Computed values

| Compound | Symmetry | System | Theory | Remark | Result |
|---|---|---|---|---|---|
| Ga6AlP3Bi4 | R3m | - | GGA-PBEsol | - | electronic density of states near the Fermi level (within about 0.4 eV) 0.130 states/eV per atom; modulus of rigidity (Hill average) 25.30 GPa; Young's modulus E in the Hill approximation 65.46 GPa; elastic constant C11 88.33 GPa; elastic constant C12 36.50 GPa; elastic constant C13 30.84 GPa |
| Nb6SnIr | Pm-3 | - | rev-vdW-DF2 | - | electronic density of states near the Fermi level (within about 0.4 eV) 1.046 states/eV per atom |
| Al2Mo3V3C4 | P-3m1 | on the lattice of Ta3Mo3Al2C4 | r2SCAN+SOC | - | electronic density of states near the Fermi level (within about 0.4 eV) 0.728 states/eV per atom |
| Al4Ru2Ti3Sc3 | I4/mmm | - | r2SCAN+D3(BJ)-ATM | - | electronic density of states near the Fermi level (within about 0.4 eV) 0.718 states/eV per atom; enthalpy of mixing ΔH_mix from the P4/mmm end members Sc3RuAl2 and Ti3RuAl2 25.76 meV/atom |
| Zn9AlGa2 | P-1 | - | r²SCAN | - | electronic density of states near the Fermi level (within about 0.4 eV) 0.263 states/eV per atom; highest zone-center phonon frequency of the computed cell 286.6 1/cm |
| Mo3TiS4Te4 | P3m1 | +0.5% uniaxial strain along [11-20] | OFR2 | - | electronic density of states near the Fermi level (within about 0.4 eV) 0.344 states/eV per atom |
| AlZn2V | C2/m | - | AM05 | - | electronic density of states near the Fermi level (within about 0.4 eV) 0.423 states/eV per atom |
| BaSrCuO2Se | I4/mmm | - | GGA-PBEsol | - | electronic density of states near the Fermi level (within about 0.4 eV) 0.345 states/eV per atom |
| ordered Sn0.2Ge0.7Si0.1 | Cm | - | AM05 | - | electronic density of states near the Fermi level (within about 0.4 eV) 0.048 states/eV per atom |
| CrS2 | P-3m1 | - | r2SCAN+SOC | - | electronic density of states near the Fermi level (within about 0.4 eV) 0.535 states/eV per atom; largest single-site spin moment (m_max) 2.686 μB; maximum absolute site-resolved orbital moment m_orb 0.024 μB |
| ordered InSb0.25As0.75 | Pm-3m | - | r²SCAN | - | electronic density of states near the Fermi level (within about 0.4 eV) 0.492 states/eV per atom; highest zone-center phonon frequency of the computed cell 174.8 1/cm; enthalpy of mixing ΔH_mix from the Fm-3m end members InAs and InSb 37.68 meV/atom |
| CrTiZr2Hf2N6 | C2 | - | HSE | not the ground state | electronic density of states near the Fermi level (within about 0.4 eV) 0.156 states/eV per atom; spin polarisation in the vicinity of the Fermi level -39.77 %; largest single-site spin moment (m_max) 2.497 μB |
| Bi3Y3La3Te2Se | Cm | at 4 GPa | r²SCAN | - | electronic density of states near the Fermi level (within about 0.4 eV) 0.436 states/eV per atom |
| Pd8B3C | P422 | on the lattice of Co8B3C | HISS | - | electronic density of states near the Fermi level (within about 0.4 eV) 0.240 states/eV per atom |
| ZnLaSi | P-6m2 | - | GGA-PBEsol | - | electronic density of states near the Fermi level (within about 0.4 eV) 0.671 states/eV per atom |
| SnSi13 | R3m | on the lattice of GeSi13 | rVV10 | - | electronic density of states near the Fermi level (within about 0.4 eV) 0.081 states/eV per atom |
| Ga2AlLa3Ba3Si3 | C2 | on the lattice of Ca3La3AlGa2Si3 | rVV10 | - | electronic density of states near the Fermi level (within about 0.4 eV) 0.700 states/eV per atom |
| Ta6Zr3B2C | C2/m | - | AM05 | - | electronic density of states near the Fermi level (within about 0.4 eV) 0.652 states/eV per atom |
| Sn7InAu2 | P1 | - | HISS | - | electronic density of states near the Fermi level (within about 0.4 eV) 0.320 states/eV per atom |
| FeSi4 | Fmmm | - | HSE | - | electronic density of states near the Fermi level (within about 0.4 eV) 0.253 states/eV per atom |
| V2MoP3 | R32 | - | vdW-DF-cx | - | electronic density of states near the Fermi level (within about 0.4 eV) 0.503 states/eV per atom |
| Sn2TaZrS8 | C2/m | - | HSE | - | electronic density of states near the Fermi level (within about 0.4 eV) 0.215 states/eV per atom |
| ordered NbAs0.125P0.875 | Cmm2 | +1.6% biaxial strain in the (010) plane, other dimensions held | GGA-PBEsol | - | electronic density of states near the Fermi level (within about 0.4 eV) 0.276 states/eV per atom; E_strain 10.78 meV/atom; ⟨σ∥⟩ (tension positive) 6.558 GPa |
| Cu3C | R-3c | on the lattice of Ni3C | LDA | - | electronic density of states near the Fermi level (within about 0.4 eV) 0.498 states/eV per atom |